First-principles data

| crystal | space group | case | functional | remark | result |
|---|---|---|---|---|---|
| HfTa2C3 | Immm | under -1.5% of biaxial strain in the (001) plane ({110} on the underlying cubic axes) | PBEsol | - | electronic DOS in a window of about ±0.4 eV centered on the Fermi energy 0.263 states/eV per atom |
| AlInSb2 | P4/mmm | - | PBE | doubtful | electronic DOS in a window of about ±0.4 eV centered on the Fermi energy 0.531 states/eV per atom |
| Ti4C3 | C2/m | biaxially strained by +3% in the (10-10) plane | PBEsol | - | electronic DOS in a window of about ±0.4 eV centered on the Fermi energy 0.623 states/eV per atom |
| Ta6Ni16Si7 | Fm-3m | - | PBE | - | electronic DOS in a window of about ±0.4 eV centered on the Fermi energy 0.615 states/eV per atom |
| CdI2-type platinum diselenide | - | neutral H at an interstitial site (H_i), supercell size: 27 atoms | PBE+D3(BJ) | - | electronic DOS in a window of about ±0.4 eV centered on the Fermi energy 0.276 states/eV per atom |
| SnGe6C | P3m1 | neutral Sn monovacancy (V_Sn), supercell size: 32 atoms | PBEsol | - | electronic DOS in a window of about ±0.4 eV centered on the Fermi energy 0.186 states/eV per atom |
| NbMoN2 | P-6m2 | neutral Mo monovacancy (V_Mo), supercell size: 36 atoms | PBEsol | - | electronic DOS in a window of about ±0.4 eV centered on the Fermi energy 0.222 states/eV per atom |
| Zr4TiCN4 | Immm | O incorporated on the N sublattice (O_N) (next to 2 Ti and 4 Zr), O doping level: 12.5% | PBEsol | - | electronic DOS in a window of about ±0.4 eV centered on the Fermi energy 0.330 states/eV per atom |
| R8 germanium | R-3 | substitutional Si atom (Si_Ge) (site 1 of 2), 1 of 32 replaced | PW91 | - | electronic DOS in a window of about ±0.4 eV centered on the Fermi energy 0.158 states/eV per atom |
| Zr2CN | R-3m | B incorporated on the C sublattice (B_C), B doping level: 14.3% | PBE | - | electronic DOS in a window of about ±0.4 eV centered on the Fermi energy 0.251 states/eV per atom |
| Re3MoO12 | Cmmm | H substituting for O (site 5 of 7), 4.17% H | PBEsol | doubtful | electronic DOS in a window of about ±0.4 eV centered on the Fermi energy 0.221 states/eV per atom |
| CaBe2Ge2 | P4/nmm | neutral Ge monovacancy (V_Ge) (5-fold site), supercell size: 30 atoms | PBE+D3 | - | electronic DOS in a window of about ±0.4 eV centered on the Fermi energy 0.166 states/eV per atom |
| Ru2RhCoAl4 | P4/mmm | Mo incorporated on the Ru sublattice (Mo_Ru), Mo doping level: 12.5% | revPBE | - | electronic DOS in a window of about ±0.4 eV centered on the Fermi energy 0.485 states/eV per atom; near-E_F spin polarization -4.05 %; net magnetic moment of the simulation cell (spin only) 2.895 Bohr magnetons; max. atomic spin moment m_s 1.278 Bohr magnetons |
| NiPt3GeSi3 | Pm | - | r2SCAN | - | electronic DOS in a window of about ±0.4 eV centered on the Fermi energy 0.259 states/eV per atom; alloy formation enthalpy from the Pm parent compounds Ni4GeSi3 and Pt4GeSi3 -0.799 meV per atom |
| ZrMoS4 | P-6m2 | - | PBE+D3(BJ) | - | electronic DOS in a window of about ±0.4 eV centered on the Fermi energy 0.184 states/eV per atom |
| SnGeSi | P3m1 | neutral Sn monovacancy (V_Sn) (next to 4 Ge), supercell size: 24 atoms | PBEsol | - | electronic DOS in a window of about ±0.4 eV centered on the Fermi energy 0.333 states/eV per atom |
| Cu2Al3 | P-3m1 | neutral Cu vacancy, 30-atom cell | PBE | - | electronic DOS in a window of about ±0.4 eV centered on the Fermi energy 0.299 states/eV per atom |
| Pt3Pd3SiGe2 | P-6 | - | MS2 | - | electronic DOS in a window of about ±0.4 eV centered on the Fermi energy 0.195 states/eV per atom |
| bcc sodium | - | - | PBEsol | - | electronic DOS in a window of about ±0.4 eV centered on the Fermi energy 0.471 states/eV per atom |
| TaNb3O8 | Cmmm | N incorporated on the O sublattice (N_O) (site 2 of 3), 1 of 16 replaced | PBEsol | - | electronic DOS in a window of about ±0.4 eV centered on the Fermi energy 0.454 states/eV per atom |
| β-Ag2Te | P21/c | - | PBEsol | doubtful | electronic DOS in a window of about ±0.4 eV centered on the Fermi energy 0.088 states/eV per atom |
| post-perovskite calcium iridate | - | - | r2SCAN | - | electronic DOS in a window of about ±0.4 eV centered on the Fermi energy 0.323 states/eV per atom; near-E_F spin polarization -35.94 % |
| CaZn2Si2 | Imm2 | neutral Si monovacancy (V_Si) (4-fold site), supercell size: 25 atoms | PBE | - | electronic DOS in a window of about ±0.4 eV centered on the Fermi energy 0.288 states/eV per atom |
| ZrTiTaN3 | P3m1 | - | LDA | - | electronic DOS in a window of about ±0.4 eV centered on the Fermi energy 0.384 states/eV per atom |
| WHfS2Te2 | P-6m2 | As incorporated on the Te sublattice (As_Te), 1 of 8 replaced | PBE+D3(BJ) | - | electronic DOS in a window of about ±0.4 eV centered on the Fermi energy 0.492 states/eV per atom |
| PdSe2 | Pbca | Bi substituting for Se, 1 in 16 | r²SCAN+rVV10 | - | electronic DOS in a window of about ±0.4 eV centered on the Fermi energy 0.519 states/eV per atom |
| SbIn2Bi3 | P-6m2 | - | PBE | - | electronic DOS in a window of about ±0.4 eV centered on the Fermi energy 0.570 states/eV per atom |
| Hf2Mn | Fd-3m | Co incorporated on the Mn sublattice (Co_Mn), 1 of 8 replaced | r2SCAN | - | electronic DOS in a window of about ±0.4 eV centered on the Fermi energy 0.796 states/eV per atom |
| PtSeTe | P3m1 | neutral Se on the Pt site (Se_Pt), supercell size: 27 atoms | PBE | - | electronic DOS in a window of about ±0.4 eV centered on the Fermi energy 0.333 states/eV per atom |
| TiWTaC3 | Pm | - | PBE | - | electronic DOS in a window of about ±0.4 eV centered on the Fermi energy 0.369 states/eV per atom |
| Si3C | R-3m | P substituting for C, 1 in 8 | AM05 | - | electronic DOS in a window of about ±0.4 eV centered on the Fermi energy 0.183 states/eV per atom |
| MoRu5 | P-6m2 | - | PBE | - | electronic DOS in a window of about ±0.4 eV centered on the Fermi energy 0.869 states/eV per atom |